First-principles data

[DFT-r2SCAN] Al4Ge3O12 (C2/m, monoclinic): shear modulus G = 115 GPa, elastic modulus (E) = 292 GPa
[DFT-r2SCAN] CuZnS2 (I-42d): shear modulus G = 19 GPa, elastic modulus (E) = 54 GPa
[r²SCAN+rVV10] Na2CuSb (Cmcm, orthorhombic): shear modulus G = 17 GPa, elastic modulus (E) = 43 GPa
[r²SCAN+rVV10] RbNbS2 (P63/mmc): shear modulus G = 50 GPa, elastic modulus (E) = 124 GPa